amorphous InGaZnO4 of low density (4.75 g/cm³), Zn atom (bonded to 4 O; 3.40 Å from the defect) at an O vacancy holding one H (charge -1; as H on metal; the missing O was bonded to 1 In and 3 Zn; nearest metals Zn at 1.7 Å, In at 2.0 Å, Zn at 2.3 Å, Zn at 3.1 Å and Zn at 3.2 Å) by DFT-r2SCAN (remark: such values missed their lab check; a learned potential made the glass; it may ionize in a larger cell; metals trap two of the electrons, and in HSE06 such forms are almost never as stable as charge +1) -> quadrupole coupling C_Q of ⁶⁷Zn -20.9 MHz, field-gradient asymmetry η 0.69
quartz (silica) in P3$_{2}$21, vanadium-for-silicon substitution, ground-state configuration in each charge state by DD-r²SCAN (remark: the supercell may bias an open shell's anisotropy; not checked against measurements) -> slope of the formation energy with tensile biaxial strain in the (001) plane (charge -1, Fermi level at the valence band top) -75 meV/%, slope of the formation energy with tensile strain under uniaxial stress along [100] (charge -1, Fermi level at the valence band top, minimum over orientations) -49 meV/%, slope of the formation energy with tensile strain under uniaxial stress along [100] (charge -1, Fermi level at the valence band top, maximum over orientations) 2 meV/%